Computed values

*BHCl2 → *BCl2 + *H over Mo(111)
functional: harmonic transition-state theory on RPBE//rev-vdW-DF2
remark: further bonds break past the saddle
200 °C forward rate constant, log10(k/s⁻¹): 6.0
300 °C forward rate constant, log10(k/s⁻¹): 7.2
400 °C forward rate constant, log10(k/s⁻¹): 8.1
log10 of the reverse rate coefficient in s⁻¹ per surface site at 300 °C, for unit coverages of the reacting species: 9.2
log10 of the reaction probability per gas-surface collision at 300 °C: 0.0

wurtzite GaN with 33.3% Y on the cation sublattice, (0001) film, 0% biaxial strain, one Ga32Y16N48 SQS
functional: LDA
remark: not checked against measurements
static relative permittivity εr normal to c at constant strain: 11.85
static dielectric constant parallel to c at constant strain, ε∥^S: 15.36

Ru(0001) with one hcp-bound O atom per four top-layer Ru atoms (2×2 periodicity), surface O atom (bonded to 2 Ru, and to Si of the adsorbate; 0.6 Å above the adsorbate-free surface's top heavy atom) beside reacted SiCl4 (split into Cl2Si (on O and Ru) and 2 × Cl (on Ru)), at a coverage of 0.99/nm²
functional: r²SCAN ΔSCF on r²SCAN+rVV10 geometries
remark: its lab check passed, but had no case like this; other products may be lower
O 1s binding energy (referenced to the Fermi level, calibrated to one measured line): 529.89 eV

GaN (gallium(III) nitride), iron on the gallium site complexed with a vacancy on the gallium sublattice, charge -2, spin 3, about C1 symmetry, nucleus: N with 3 Ga at 1.92 to 1.93 Å, 3.88 Å from the atom with the most spin
functional: HSE06
a_iso(¹⁴N): 6.27 MHz
axial part b of the ¹⁴N hyperfine interaction (A∥ = a_iso + 2b): 6.47 MHz
quadrupolar coupling constant CQ for nitrogen-14: 4.16 MHz
EFG asymmetry parameter η: 0.03
atomic spin population (Voronoi partitioning): 0.853 electrons
site-projected net spin of s character (PAW sphere): 0.024 electrons

solid C2H8ClNOSi (SMILES C[N+]1(C)O[SiH2-]1Cl), molecular crystal, space group P-1, 2 formula units per primitive cell
functional: r²SCAN-D4//rev-vdW-DF2
remark: the same calculation in rev-vdW-DF2 missed its lab check on differences between like compounds; melting and decomposition are ignored; the molecule's bonding changes as it leaves the crystal
log10(p_vap/Pa) at -50 °C: 1.4
log10(p_vap/Pa) at 0 °C: 3.9
log10(p_vap/Pa) at 25 °C: 4.8
log10(p_vap/Pa) at 50 °C: 5.6
temperature for a sublimation pressure of 1 Torr: 236 K

bare Cu(111), reaction HfCl4 → HfCl3* + Cl* at a full inhibitor layer of iodoethane (bound by EtI → C2H5* + I*; 2.7 per nm²), less one molecule per cell,, 1.48 nm² cell, gas at 10 Pa
functional: transition-state theory on r²SCAN+rVV10
remark: not checked against measurements; with estimated vibrations
Arrhenius activation energy at 250 °C, relative to the adsorbed state: 0.27 eV
log10 of the first-order pre-exponential factor for reaction of the adsorbed species in s⁻¹ at 250 °C: 13.1
log10 of the forward rate constant from the adsorbed state (s⁻¹) at 250 °C: 10.5
log10 of the backward rate constant (s⁻¹) at 250 °C: 11.5
log10(forward TOF / s⁻¹) at 250 °C, without the back reaction: 4.1

gas-phase reaction Pd(tfac)2 → Pd(tfac) + tfac, tfac: trifluoroacetylacetonato
functional: a collision-limit estimate on ωB97M(2)//PBE0-D3(BJ)
remark: not checked against measurements
log10(k∞,max/s⁻¹) at 200 °C: -17.4
log10(k∞,max/s⁻¹) at 300 °C: -10.4
log10(k∞,max/s⁻¹) at 400 °C: -5.6

aqueous cleavage of the Si-N bond of SiCl(OH)2-NHSiH3 (a cluster model of nitride with leftover Cl) by water, associative mechanism, in pure water, 3 extra water molecules treated explicitly
functional: ωB97M-V/C-PCM//B3LYP-D4
remark: this method missed its lab check
reactant-complex free energy at 25 °C, referenced to the free reactants: 7.9 kJ/mol
G(TS1) − G(separated reactants) for Si–O formation at 25 °C: 38.6 kJ/mol
ΔG(INT1, adduct) at 25 °C relative to separated reactants: 23.9 kJ/mol
Gibbs free energy of the second intermediate (adduct) relative to the separated reactants at 25 °C: 60.5 kJ/mol
free energy of adduct intermediate IM3 with respect to the isolated reactants at 25 °C: -9.2 kJ/mol
Gibbs free energy of the fourth transition state (Si-N bond cleavage) relative to the separated reactants at 25 °C: 8.3 kJ/mol